interstitial O near the interface of amorphous SiO2 on amorphous InGaZnO4, 6.2 Å into the amorphous InGaZnO4 from interface 2, bonded to 1 In + 1 O + 1 Zn at charge +2, bonded to 2 Ga + 1 In + 1 Zn at charge -2 by TASK (remark: one site in one model; a metastable level in HSE06; the glass itself may hold the carrier; the defect moves or rebonds away from this site; the same calculation in HSE06 missed its lab check) -> transition level above valence band of amorphous InGaZnO4 (+1/0) 0.24 eV
near-interfacial V_O defect with one S atom added, a-Al2O3 on a-InGaZnO4, d_int = 0.7 Å (in a-InGaZnO4, from interface #2) by HISS (remark: one site in one model; one charge is only metastable; the glass itself may hold the carrier; includes a wider rearrangement of the stack; an unsure charge correction; the same calculation in HSE06 missed its lab check) -> transition level above valence band of amorphous InGaZnO4 (+4/+3) 4.09 eV